Within rev-vdW-DF2, adsorbed RuF5 on Ru(0001) with preadsorbed F at 11.8 atoms/nm² (lateral cell area: 1.02 nm²) (remark: an adsorbed state may be short-lived) is found to have a Bader charge on the adsorbate (net) of -1.11 e, a work function change upon adsorption, ΔΦ of 0.43 eV and a harmonic ν$_{max}$ of the adsorbate of 636 1/cm.
Within transition-state theory on RPBE//r²SCAN+rVV10, the ligand transfer F* + AlCl3 → Cl* + AlFCl2, which hands Cl to the added Al atom (originally bonded to 5 F) on α-AlF3(01-12) with one added AlF3 unit (1.92 nm² cell) (remark: r2SCAN+rVV10 missed its lab check on barriers; a higher saddle may lie on the way; a lower path may exist; the barrier may be largely the molecule's release from another site; this method's largest rise lies between other states) is found to have a log10 k$_{ads}$→TS (s⁻¹) at 150 °C, adsorbed state as reactant of 2.5, a log10 k$_{ads}$→TS (s⁻¹) at 250 °C, adsorbed state as reactant of 4.7 and a log10 k$_{ads}$→TS (s⁻¹) at 350 °C, adsorbed state as reactant of 6.2.
An ordered monolayer of the carboxylic acid C7HF5O2 (R-COOH → RCOO* + ½ H2, R = pentafluorophenyl) on bare Ir(111) substrate (molecules packed at 3.93 per nm², 2 to a cell) was studied in r²SCAN+rVV10 on rev-vdW-DF2 geometries (remark: this kind of calculation missed its lab check; such changes were mostly too negative), where its work function shift relative to the uncoated surface equals -0.46 eV.
iPrOH adsorbed on fluorinated rutile SnO2(110), with 4.7 terminal F and 4.7 bridging F per nm² (adsorbed without dissociation, 0.78/nm²) was studied in HSE06-D3//r²SCAN+rVV10 (remark: not checked against measurements; depends on the slab's thickness), where its binding energy to the surface (negative if bound) equals -0.88 eV.
A S-for-P substitution neighboring a S-for-P substitution in zinc-blende gallium(III) phosphide (charge +1, spin 1/2, about C2v symmetry, nucleus: P with 4 Ga at 2.35 to 2.36 Å, 9.75 Å from the atom with the most spin, mean of 2 alike) was studied in DD-PBE0 on HSE06 geometries (remark: this charge is never the stable one; rough, as it's sensitive to the k-mesh; the isotropic part lacks core polarization), where its A$_{iso}$(³¹P) equals 38.2 MHz and its ³¹P anisotropic hyperfine coupling constant b (A∥ = a + 2b) equals 1.02 MHz.
The band of the Hf-N stretch of N bonded to two C and Hf (mixed with the rock of CH3 bonded to C; the higher in wavenumber of 2 such; one mode per cell) at the reacting site before the step O-H* + (O)2Hf(NEtMe)2* → (O)3Hf(NEtMe)* + HNEtMe (earlier: Hf(NEtMe)4 binds at O-H and loses NEtMe as HNEtMe, then the grafted group loses NEtMe as HNEtMe to another O-H) on OH-terminated amorphous SiO$_2$ (4.1 OH nm⁻²) (A$_{cell}$ = 1.5 nm²) was studied in PBEsol (remark: one small patch, and a learned potential made the glass), where its ⟨d⟩ of the stretching bonds equals 1.982 Å.
An O atom (bonded to 2 H, and to Co of the surface) of intact adsorbed H2O on adsorbate-free Co(0001) (1.19 nm⁻² coverage) was studied in r²SCAN on r²SCAN+rVV10 geometries, where its ground-state QTAIM charge of O equals -1.25 e, its Bader charge of O with the core hole (hole charge included) equals -0.98 e and its adsorbate Bader electron gain in the core-hole state (overstates charge transfer) equals 0.52.
the displacement of 2 H$_2$O from [HfF$_4$(H$_2$O)$_4$] by F⁻ to yield [HfF$_5$(H$_2$O)$_2$]⁻ in water was studied in PBE0-D3(BJ)/SMD//B3LYP-D4 with 12 explicit outer waters (remark: the same calculation in ωB97M-V/SMD missed its lab check; the method's mean absolute error on like measurements is 3.3 log units), where its log10 of the association constant at 25 °C equals 6.5.